Simulation summary

harmonic transition-state theory on r2SCAN+rVV10//rev-vdW-DF2 gives the reaction SiHCl* → SiH* + Cl* on Co/Si-terminated CoSi2(110) (remark: the same calculation in rev-vdW-DF2 missed its lab check on barriers) a log10 of the forward rate constant in s⁻¹ (200 °C) of 9.8, a log10 of the forward rate constant in s⁻¹ (300 °C) of 10.3, a log10 of the forward rate constant in s⁻¹ (400 °C) of 10.6 and a log10 of the backward rate constant in s⁻¹ (300 °C, per site at unit coverages) of 5.1.